Computed values

crystal & symmetry & functional & result \\
\hline
monoclinic LiIrF5 & C2/c & r²SCAN & net magnetic moment μ 0.00 μB/atom \\
monoclinic Ca2HfZrO6 & P21/c & r2SCAN shifted to the HSE06 gap & photon energy hν at the 1 per micron onset of direct absorption 5.99 eV; calculated blueshift of the absorption onset from the bandgap 0.13 eV; photon energy hν at the 10 per micron onset of direct absorption 6.23 eV; absorption coefficient at 589 nm from direct transitions 0.00 per μm; theoretical maximum power conversion efficiency of a 0.5 μm thick solar cell from direct absorption 0.0 % \\
ZrV2F8 & C2/m & r2SCAN + SOC & magnetic anisotropy constant K 0.017 MJ/m³; MAE 0.0076 meV per magnetic atom \\
orthorhombic YCo2GeC & Cmcm & r²SCAN & partial DOS of Y 4d states at E_F per eV and Y atom 0.23; partial DOS of Co 3d states at E_F per eV and Co atom 0.49; partial DOS of Ge 4s states at E_F per eV and Ge atom 0.013; partial DOS of Ge 4p states at E_F per eV and Ge atom 0.12; partial DOS of C 2p states at E_F per eV and C atom 0.17 \\